Q: What does DFT (r2SCAN) give for rhombohedral Nb2Co3Cu [R-3m, No. 166]?
A: The near-Fermi-level density of states (DOS, window half-width ≈ 0.2 eV) is 1.235 states/eV per atom, the Hill-averaged shear modulus G_H is 109.5 GPa, the modulus of elasticity (Hill average) is 284.6 GPa, the elastic modulus C11 is 406.4 GPa, the elastic modulus C12 is 149.7 GPa and the elastic modulus C13 is 155.2 GPa.

Q: What does DFT (r2SCAN) give for orthorhombic AlAg3Cu4 [Pmm2, No. 25] (cell parameters taken from NiAg3Cu4)?
A: The near-Fermi-level density of states (DOS, window half-width ≈ 0.2 eV) is 0.255 states/eV per atom.

Q: What does DFT-PBEsol give for rhombohedral CoNiGe2Si2 [R3m, No. 160] (biaxially strained by +3% in the (0001) plane, cell otherwise fixed)?
A: The near-Fermi-level density of states (DOS, window half-width ≈ 0.2 eV) is 0.291 states/eV per atom, the strain energy is 24.64 meV atom⁻¹ and the mean biaxial stress (tension positive) is 8.999 GPa.

Task: estimate the hybrid DFT (HSE06) result for 4H-elemental silver ([0001] axis strained uniaxially by -3%).
Answer: near-Fermi-level density of states (DOS, window half-width ≈ 0.2 eV) 0.236 states/eV per atom and mean Fermi velocity ⟨v_F⟩ 15.73 10⁵ m/s

Q: What does r2SCAN+rVV10+SOC give for 1T-TiSeS [P3m1]?
A: The near-Fermi-level density of states (DOS, window half-width ≈ 0.2 eV) is 0.179 states/eV per atom.

Task: estimate the BEEF-vdW result for MnNiP [P4/nmm].
Answer: near-Fermi-level density of states (DOS, window half-width ≈ 0.2 eV) 0.507 states/eV per atom, spin polarization near the Fermi level -69.40 %, maximum site-projected spin moment 2.183 Bohr magnetons, magnetocrystalline anisotropy energy (positive for an easy axis) -0.091 meV atom⁻¹, MCA energy density (+ easy axis, − easy plane) -1.329 MJ/m³ and atomic orbital magnetic moment (most magnetic element) 0.006 Bohr magnetons

Task: estimate the optPBE-vdW result for monoclinic Sr2Cu2TiSe5 [C2/m, No. 12].
Answer: near-Fermi-level density of states (DOS, window half-width ≈ 0.2 eV) 0.237 states/eV per atom

Q: What does DFT-PBEsol give for hexagonal Ta4ZnTlC2 [P-6m2, No. 187]?
A: The near-Fermi-level density of states (DOS, window half-width ≈ 0.2 eV) is 0.361 states/eV per atom.

Task: estimate the DFT-PBEsol result for cubic CuAl [Pm-3m, No. 221].
Answer: near-Fermi-level density of states (DOS, window half-width ≈ 0.2 eV) 0.313 states/eV per atom and mean Fermi velocity ⟨v_F⟩ 8.855 10⁵ m/s

Task: estimate the TASK result for ZrTiMoCo [P4mm].
Answer: near-Fermi-level density of states (DOS, window half-width ≈ 0.2 eV) 0.732 states/eV per atom, mean Fermi velocity ⟨v_F⟩ 3.887 10⁵ m/s, spin polarization near the Fermi level -6.18 % and maximum site-projected spin moment 1.257 Bohr magnetons

Task: estimate the AM05 result for tetragonal Sc4PSe3 [I4/mmm, No. 139].
Answer: near-Fermi-level density of states (DOS, window half-width ≈ 0.2 eV) 0.419 states/eV per atom

Task: estimate the r2SCAN+rVV10 result for MoSi2-type Cr2Al ([001] axis strained uniaxially by +1.5%).
Answer: near-Fermi-level density of states (DOS, window half-width ≈ 0.2 eV) 0.766 states/eV per atom, mean Fermi velocity ⟨v_F⟩ 3.098 10⁵ m/s, strain energy 1.974 meV atom⁻¹ and uniaxial stress (+ tensile, − compressive) 3.618 GPa

Task: estimate the DFT (LDA) result for ZrNbO4 [R-3m].
Answer: near-Fermi-level density of states (DOS, window half-width ≈ 0.2 eV) 1.032 states/eV per atom

Task: estimate the DFT-PBEsol result for cubic W6NiGa [Pm-3, No. 200] (biaxially strained by +3.6% in the (110) plane, cell otherwise fixed).
Answer: near-Fermi-level density of states (DOS, window half-width ≈ 0.2 eV) 0.625 states/eV per atom, strain energy 71.06 meV atom⁻¹ and mean biaxial stress (tension positive) 19.67 GPa

Task: estimate the DFT (r2SCAN) result for monoclinic Ru4Rh3Co [Pm, No. 6] (+1.6% (001) biaxial strain).
Answer: near-Fermi-level density of states (DOS, window half-width ≈ 0.2 eV) 1.004 states/eV per atom, spin polarization near the Fermi level 6.43 % and maximum site-projected spin moment 2.003 Bohr magnetons

Task: estimate the hybrid DFT (HSE06) result for trigonal NiAgPd2Au2 [P3m1, No. 156] (cell parameters taken from NiAgPd2In2).
Answer: near-Fermi-level density of states (DOS, window half-width ≈ 0.2 eV) 0.202 states/eV per atom, spin polarization near the Fermi level -0.59 % and maximum site-projected spin moment 1.025 Bohr magnetons

Q: What does WC give for cubic potassium hexaboride [Pm-3m, No. 221]?
A: The near-Fermi-level density of states (DOS, window half-width ≈ 0.2 eV) is 0.239 states/eV per atom.

Task: estimate the hybrid DFT (HSE06) result for orthorhombic trinickel aluminide [Cmmm, No. 65].
Answer: near-Fermi-level density of states (DOS, window half-width ≈ 0.2 eV) 0.431 states/eV per atom

Task: estimate the vdW-DF2 result for orthorhombic Sr2Cu3O5 [Cmmm, No. 65].
Answer: near-Fermi-level density of states (DOS, window half-width ≈ 0.2 eV) 0.315 states/eV per atom

Task: estimate the DFT-PBEsol result for rhombohedral Zr2Ti2CN3 [R3m, No. 160] ([0001] axis strained uniaxially by +2.4%).
Answer: near-Fermi-level density of states (DOS, window half-width ≈ 0.2 eV) 0.338 states/eV per atom, strain energy 7.208 meV atom⁻¹ and uniaxial stress (+ tensile, − compressive) 9.122 GPa

Q: What does hybrid DFT (HSE06) give for tetragonal TaAu [P4/mmm, No. 123]?
A: The near-Fermi-level density of states (DOS, window half-width ≈ 0.2 eV) is 0.519 states/eV per atom, the mean Fermi velocity ⟨v_F⟩ is 7.839 10⁵ m/s, the Hill-averaged shear modulus G_H is 85.03 GPa, the modulus of elasticity (Hill average) is 224.8 GPa, the elastic modulus C11 is 338.4 GPa and the elastic modulus C12 is 134.9 GPa.

Q: What does DFT (r2SCAN) give for IrAgCu2Al4 [P3m1]?
A: The near-Fermi-level density of states (DOS, window half-width ≈ 0.2 eV) is 0.220 states/eV per atom.

Task: estimate the r2SCAN+rVV10 result for LuGeTeO6 [P312] (remark: doubtful: the average over energy may be far from the value at the Fermi level itself, and can even change the other way).
Answer: near-Fermi-level density of states (DOS, window half-width ≈ 0.2 eV) 0.456 states/eV per atom

Task: estimate the r2SCAN+rVV10 result for monoclinic HfTiSe2Te2 [C2/m, No. 12].
Answer: near-Fermi-level density of states (DOS, window half-width ≈ 0.2 eV) 0.233 states/eV per atom